{"formula": "HfO₂ (hafnium oxide)", "sg": "Pca2₁", "case": "Sc_Hf-Sc_Hf, ground-state configuration in each charge state", "xc": "DFT-HSE06", "remark": "the pair may not be bound; not checked against measurements", "relaxation volume (charge -2, Fermi level at the valence band top) [Å³]": 2.2, "relaxation volume (charge -2, Fermi level at the conduction band bottom) [Å³]": -0.6, "slope of the formation energy with tensile biaxial strain in the (001) plane (charge -2, Fermi level at the valence band top) [meV/%]": -19, "slope of the formation energy with tensile strain under uniaxial stress along [100] (charge -2, Fermi level at the valence band top) [meV/%]": 38}
{"formula": "alpha-Al2O3", "sg": "R-3c", "case": "Cl on O's site next to F on O's site, in its lowest form at each charge", "xc": "DD-r2SCAN", "remark": "not checked against measurements", "relaxation volume (charge 0) [Å³]": 18.2, "slope of the formation energy with tensile biaxial strain in the (001) plane (charge 0) [meV/%]": -586, "slope of the formation energy with tensile strain under uniaxial stress along [100] (charge 0, minimum over orientations) [meV/%]": -274, "slope of the formation energy with tensile strain under uniaxial stress along [100] (charge 0, maximum over orientations) [meV/%]": -133}
{"formula": "4H-SiC", "sg": "P63mc", "case": "B on Si's site next to Mg on Si's site, in its lowest form at each charge", "xc": "DFT-r2SCAN", "remark": "the spin is unsure; not checked against measurements", "relaxation volume (charge -1, Fermi level at the valence band top) [Å³]": 0.9, "relaxation volume (charge -1, Fermi level at the conduction band bottom) [Å³]": 0.6, "slope of the formation energy with tensile biaxial strain in the (001) plane (charge -1, Fermi level at the valence band top) [meV/%]": 45, "slope of the formation energy with tensile strain under uniaxial stress along [100] (charge -1, Fermi level at the valence band top, minimum over orientations) [meV/%]": 6, "slope of the formation energy with tensile strain under uniaxial stress along [100] (charge -1, Fermi level at the valence band top, maximum over orientations) [meV/%]": 41}
{"formula": "2H-AlN", "case": "B_Al-Y_Al, ground-state configuration in each charge state", "xc": "DD-r2SCAN", "remark": "not checked against measurements", "relaxation volume (charge -1, Fermi level at the valence band top) [Å³]": 8.8, "relaxation volume (charge -1, Fermi level at the conduction band bottom) [Å³]": 1.8, "slope of the formation energy with tensile biaxial strain in the (001) plane (charge -1, Fermi level at the valence band top) [meV/%]": -436, "slope of the formation energy with tensile strain under uniaxial stress along [100] (charge -1, Fermi level at the valence band top, minimum over orientations) [meV/%]": -218, "slope of the formation energy with tensile strain under uniaxial stress along [100] (charge -1, Fermi level at the valence band top, maximum over orientations) [meV/%]": -31}
{"formula": "alpha-quartz SiO2", "sg": "P3221", "case": "Hf on Si's site next to S on O's site, in its lowest form at each charge", "xc": "DFT-r2SCAN", "remark": "not checked against measurements", "relaxation volume (charge +1, Fermi level at the valence band top) [Å³]": 25.0, "relaxation volume (charge +1, Fermi level at the conduction band bottom) [Å³]": 39.9}
{"formula": "HfZrO₄ (hafnium zirconium oxide)", "sg": "Pc", "case": "Si_Hf-W_Hf, atomically ordered alloy, global-minimum geometry for each charge state q", "xc": "DD-r2SCAN", "remark": "not checked against measurements", "relaxation volume (charge +1, Fermi level at the valence band top) [Å³]": -2.9, "relaxation volume (charge +1, Fermi level at the conduction band bottom) [Å³]": -0.8}